DFT results

zinc-blende BeSe, carriers: holes by a thermal average over PBEsol's bands (fitted to HSE06's, with spin-orbit coupling) => conductivity effective mass of holes from the HSE06 band structure 0.568 mₑ
tetragonal TaWSi4 (tantalum tungsten silicide) (No. 123), (211) slab by DFT (r2SCAN) => γ_surf 2.44 J m-2
Ta2WMo3 (P4mm) by DFT (r2SCAN) => D_calc 14.12 g/cm³, energy relative to the most stable decomposition products 5 meV atom⁻¹, cohesive energy E_c 6.94 eV per atom, Fermi-level density of states 0.36 per eV per atom
monoclinic Ga2Al2Sb3As (No. 5) by r2SCANh => electronic contribution to the dielectric constant 11.03, frequency of the softest optical mode at the Brillouin-zone center 71 cm^-1, max. Gamma-point phonon frequency (incl. LO/TO splitting) 348 cm^-1
γ-MnSe(21-30) slab by DFT (r2SCAN) => γ_surf 0.49 J m-2
AlTaO4 (Pbcn) by DFT (r2SCAN) => percentage of the positive CTE contribution offset by negative-Grüneisen modes at 300 K (r2SCAN) 3 %, r2SCAN full-QHA average linear CTE at 300 K 4.4 ×10⁻⁶ K⁻¹
orthorhombic Sc3Sb2Te (No. 71) by Ziman's formula (on r2SCAN's electron-phonon coupling, with PBEsol's spin-orbit correction) => relative increase in electron-phonon resistivity with temperature at 300 K in r²SCAN (spin-orbit correction included, if any) 0.367 % per K
trigonal NaHf2BO2 (No. 164) by DFT (r2SCAN) => volume per atom 12.8 Å^3/atom